Simulation summary

We ran optB88-vdW//rev-vdW-DF2 on adsorbed SiCl3CH3 on Si-terminated C54-TiSi2(111) (remark: the same calculation in rev-vdW-DF2 missed its lab check on binding energies) and found that its harmonic Gibbs free energy of adsorption at 10 Pa and 200 °C is 0.71 eV, its harmonic Gibbs free energy of adsorption at 10 Pa and 300 °C is 0.95 eV and its harmonic Gibbs free energy of adsorption at 10 Pa and 400 °C is 1.18 eV.
We ran r2SCAN+rVV10//rev-vdW-DF2 on Al(N(CH3)2)2F/RhAl(110) (Al/Rh termination) (remark: the same calculation in rev-vdW-DF2 missed its lab check on binding energies) and found that its harmonic Gibbs free energy of adsorption at 10 Pa and 200 °C is -1.40 eV, its harmonic Gibbs free energy of adsorption at 10 Pa and 300 °C is -1.08 eV and its harmonic Gibbs free energy of adsorption at 10 Pa and 400 °C is -0.77 eV.
When the HCHO adsorbate on the Al/Co-terminated CoAl(110) facet is calculated with rev-vdW-DF2 (remark: this method missed its lab check on binding energies), the harmonic Gibbs free energy of adsorption at 10 Pa and 200 °C is -0.44 eV, the harmonic Gibbs free energy of adsorption at 10 Pa and 300 °C is -0.18 eV and the harmonic Gibbs free energy of adsorption at 10 Pa and 400 °C is 0.09 eV.
When CpH adsorbed on Ir(111) is calculated with optB88-vdW//rev-vdW-DF2 (remark: the same calculation in rev-vdW-DF2 missed its lab check on binding energies), the harmonic Gibbs free energy of adsorption at 10 Pa and 200 °C is -0.91 eV, the harmonic Gibbs free energy of adsorption at 10 Pa and 300 °C is -0.62 eV and the harmonic Gibbs free energy of adsorption at 10 Pa and 400 °C is -0.33 eV.
When MoO2I* on the Si-terminated hexagonal MoSi2(10-11) surface is calculated with rev-vdW-DF2 (remark: this method missed its lab check on binding energies), the harmonic Gibbs free energy of adsorption at 10 Pa and 200 °C is -3.38 eV, the harmonic Gibbs free energy of adsorption at 10 Pa and 300 °C is -3.07 eV and the harmonic Gibbs free energy of adsorption at 10 Pa and 400 °C is -2.76 eV.
When CH3CHCH2 on Ru(10-15) is calculated with r2SCAN+rVV10//rev-vdW-DF2 (remark: the same calculation in rev-vdW-DF2 missed its lab check on binding energies), the harmonic Gibbs free energy of adsorption at 10 Pa and 200 °C is -0.86 eV, the harmonic Gibbs free energy of adsorption at 10 Pa and 300 °C is -0.60 eV and the harmonic Gibbs free energy of adsorption at 10 Pa and 400 °C is -0.35 eV.
We ran r2SCAN+rVV10//rev-vdW-DF2 on SiI3CH3 adsorbed on Si-terminated ZrSi2(021) (axes c < a < b) (remark: the same calculation in rev-vdW-DF2 missed its lab check on binding energies) and found that its harmonic Gibbs free energy of adsorption at 10 Pa and 200 °C is 0.60 eV, its harmonic Gibbs free energy of adsorption at 10 Pa and 300 °C is 0.87 eV and its harmonic Gibbs free energy of adsorption at 10 Pa and 400 °C is 1.13 eV.
We ran r2SCAN+rVV10//rev-vdW-DF2 on Al(CH2CHCH2)(N(CH3)2)2/IrAl(110) (Al/Ir-terminated) (remark: the same calculation in rev-vdW-DF2 missed its lab check on binding energies) and found that its harmonic Gibbs free energy of adsorption at 10 Pa and 200 °C is -2.13 eV, its harmonic Gibbs free energy of adsorption at 10 Pa and 300 °C is -1.77 eV and its harmonic Gibbs free energy of adsorption at 10 Pa and 400 °C is -1.41 eV.
When AlFI2 adsorbed on an aluminum-terminated γ-TiAl(110) slab is calculated with optB88-vdW//rev-vdW-DF2 (remark: the same calculation in rev-vdW-DF2 missed its lab check on binding energies; some starts fell apart, so it may be short-lived), the harmonic Gibbs free energy of adsorption at 10 Pa and 200 °C is -0.97 eV, the harmonic Gibbs free energy of adsorption at 10 Pa and 300 °C is -0.69 eV and the harmonic Gibbs free energy of adsorption at 10 Pa and 400 °C is -0.42 eV.
When the CH3NC(CH3)NCH2 adsorbate on a Sc/Si-terminated ScSi(010) slab (bulk axes c < a < b) is calculated with r2SCAN+rVV10//rev-vdW-DF2 (remark: the same calculation in rev-vdW-DF2 missed its lab check on binding energies; the program warned about an electronic state), the harmonic Gibbs free energy of adsorption at 10 Pa and 200 °C is -2.09 eV, the harmonic Gibbs free energy of adsorption at 10 Pa and 300 °C is -1.79 eV and the harmonic Gibbs free energy of adsorption at 10 Pa and 400 °C is -1.50 eV.
When AlHCl2 adsorbed on Al-terminated RuAl(100) is calculated with optB88-vdW//rev-vdW-DF2 (remark: the same calculation in rev-vdW-DF2 missed its lab check on binding energies), the harmonic Gibbs free energy of adsorption at 10 Pa and 200 °C is -1.16 eV, the harmonic Gibbs free energy of adsorption at 10 Pa and 300 °C is -0.89 eV and the harmonic Gibbs free energy of adsorption at 10 Pa and 400 °C is -0.63 eV.
When SiHF3* on the Ni-terminated δ-Ni2Si(100) surface (axes b < a < c) is calculated with optB88-vdW//rev-vdW-DF2 (remark: the same calculation in rev-vdW-DF2 missed its lab check on binding energies; some starts fell apart, so it may be short-lived), the harmonic Gibbs free energy of adsorption at 10 Pa and 200 °C is 0.21 eV, the harmonic Gibbs free energy of adsorption at 10 Pa and 300 °C is 0.45 eV and the harmonic Gibbs free energy of adsorption at 10 Pa and 400 °C is 0.69 eV.